First-principles data

monoclinic HfO2(001) between Ti3AlC(001) electrodes, C on O's site (1.5 Å outside the electrode's outer plane; nearest its centre are C at 0.0 Å, Al at 2.0 Å and Hf at 2.1 Å) in a stack by PBEsol on r2SCAN geometries (remark: atoms' shifts narrowly missed their lab check; one small model of the interface; atoms move off their sites; the stack's own moments are left out) -> initial-state Al 2p binding-energy shift caused by the defect (one atom 2.0 Å from the defect's centre) -0.13 eV, initial-state Hf 4f binding-energy shift caused by the defect (one atom 2.1 Å from the defect's centre) -0.97 eV, initial-state Ti 2p binding-energy shift caused by the defect (one atom 2.2 Å from the defect's centre) -0.28 eV, initial-state Hf 4f binding-energy shift caused by the defect (one atom 2.2 Å from the defect's centre) -0.46 eV, initial-state Ti 2p binding-energy shift caused by the defect (one atom 2.6 Å from the defect's centre) 0.34 eV, initial-state O 1s binding-energy shift caused by the defect (one atom 3.1 Å from the defect's centre) 0.04 eV
Al₂O₃ on the As-terminated In₀.₅Ga₀.₅As(001) surface, O vacancy with added F (charge +1; 0.9 Å into the amorphous Al2O3 from the interface; nearest its centre are F at 0.0 Å, Al at 1.8 Å and Al at 1.9 Å) in a stack by PBEsol on HSE06 geometries (remark: atoms' shifts narrowly missed their lab check; one small model of the interface; the alloy is an ordered stand-in) -> initial-state Al 2p binding-energy shift caused by the defect (one atom 1.8 Å from the defect's centre) 1.13 eV, initial-state Al 2p binding-energy shift caused by the defect (one atom 1.9 Å from the defect's centre) 1.07 eV, initial-state Al 2p binding-energy shift caused by the defect (one atom 2.6 Å from the defect's centre) 0.52 eV, initial-state O 1s binding-energy shift caused by the defect (mean over 2 atoms 2.7 Å from the defect's centre, the 3rd highest in value of 3 sorts there) 0.42 eV, initial-state O 1s binding-energy shift caused by the defect (one atom 2.7 Å from the defect's centre, the 2nd highest in value of 3 sorts there) 0.88 eV, initial-state O 1s binding-energy shift caused by the defect (one atom 2.7 Å from the defect's centre, the highest in value of 3 sorts there) 0.98 eV
a-Al₂O₃/a-In₃GaZn₂O₈ stack, O vacancy with added N (charge -1; 0.1 Å into the amorphous In3GaZn2O8 from the interface; nearest its centre are N at 0.0 Å, Al at 1.8 Å and Ga at 1.9 Å) in a stack by PBEsol on HSE06 geometries (remark: atoms' shifts narrowly missed their lab check; one small model of the interface) -> initial-state Al 2p binding-energy shift caused by the defect (one atom 1.8 Å from the defect's centre) -0.48 eV, initial-state Ga 2p binding-energy shift caused by the defect (one atom 1.9 Å from the defect's centre) -0.32 eV, initial-state In 3d binding-energy shift caused by the defect (one atom 2.1 Å from the defect's centre) -0.47 eV, initial-state Al 2p binding-energy shift caused by the defect (one atom 2.4 Å from the defect's centre) 0.23 eV, initial-state O 1s binding-energy shift caused by the defect (one atom 2.7 Å from the defect's centre, the lower in value of 2 sorts there) -0.44 eV, initial-state O 1s binding-energy shift caused by the defect (one atom 2.7 Å from the defect's centre, the higher in value of 2 sorts there) -0.24 eV
Al2O3 on 4H-SiC(0001), O vacancy (charge +2; 5.3 Å into the amorphous Al2O3 from the interface at the C face (000-1) of 4H-SiC; nearest its centre are Al at 2.0 Å, O at 2.2 Å and O at 2.5 Å) in a stack by PBEsol on HSE06 geometries (remark: atoms' shifts narrowly missed their lab check; one small model of the interface; includes a wider rearrangement of the stack) -> initial-state Al 2p binding-energy shift caused by the defect (one atom 2.0 Å from the defect's centre) 0.81 eV, initial-state O 1s binding-energy shift caused by the defect (one atom 2.2 Å from the defect's centre) 0.82 eV, initial-state O 1s binding-energy shift caused by the defect (one atom 2.5 Å from the defect's centre) 0.88 eV, initial-state O 1s binding-energy shift caused by the defect (one atom 2.6 Å from the defect's centre, the lower in value of 2 sorts there) 0.55 eV, initial-state O 1s binding-energy shift caused by the defect (one atom 2.6 Å from the defect's centre, the higher in value of 2 sorts there) 0.71 eV, initial-state Al 2p binding-energy shift caused by the defect (one atom 2.6 Å from the defect's centre) 0.45 eV
amorphous Al2O3 on amorphous SiO2, O vacancy (charge +1; spin moment 1 μB; 2.6 Å into the amorphous Al2O3 from the interface; nearest its centre are Al at 1.8 Å, O at 2.0 Å and O at 2.3 Å) in a stack by PBEsol on HSE06 geometries (remark: atoms' shifts narrowly missed their lab check; one small model of the interface) -> initial-state Al 2p binding-energy shift caused by the defect (one atom 2.9 Å from the defect's centre) 1.02 eV, initial-state O 1s binding-energy shift caused by the defect (one atom 2.9 Å from the defect's centre) 0.73 eV, initial-state Al 2p binding-energy shift caused by the defect (one atom 3.0 Å from the defect's centre) 0.80 eV, initial-state O 1s binding-energy shift caused by the defect (one atom 3.0 Å from the defect's centre) 0.10 eV, initial-state O 1s binding-energy shift caused by the defect (one atom 3.1 Å from the defect's centre) 0.68 eV, initial-state O 1s binding-energy shift caused by the defect (one atom 3.2 Å from the defect's centre, the lower in value of 2 sorts there) 0.48 eV
Al₂O₃ film on the GaN(0001) substrate, interstitial H (charge -1; 3.2 Å into the amorphous Al2O3 from the interface at the N face (000-1) of GaN; nearest its centre are H at 0.0 Å, Al at 1.7 Å and Al at 1.8 Å) in a stack by PBEsol on HSE06 geometries (remark: atoms' shifts narrowly missed their lab check; one small model of the interface; the glass has partly ordered; includes a wider rearrangement of the stack) -> initial-state Al 2p binding-energy shift caused by the defect (one atom 1.7 Å from the defect's centre) -0.68 eV, initial-state Al 2p binding-energy shift caused by the defect (one atom 1.8 Å from the defect's centre) -0.39 eV, initial-state O 1s binding-energy shift caused by the defect (one atom 2.2 Å from the defect's centre) -0.50 eV, initial-state O 1s binding-energy shift caused by the defect (mean over 2 atoms 2.4 Å from the defect's centre) -0.49 eV, initial-state Al 2p binding-energy shift caused by the defect (one atom 2.4 Å from the defect's centre) -0.43 eV, initial-state O 1s binding-energy shift caused by the defect (one atom 2.6 Å from the defect's centre, the 4th highest in value of 4 sorts there) -0.78 eV